DFT results

gaseous SnMe2(CF3), name: dimethyl(trifluoromethyl)tin
functional: ωB97X-D3(BJ)
shortest Sn-C distance (center to ligand): 2.142 Å
longest Sn-C distance (center to ligand): 2.220 Å
smallest C-Sn-C angle: 103 degrees
largest C-Sn-C angle: 111 degrees